{"formula": "Sn3In2Ba", "sg": "#191", "xc": "r2SCAN", "imaginary part of the interband dielectric function at 3 eV": 7.9, "imaginary part of the interband dielectric function at 5 eV": 2.6}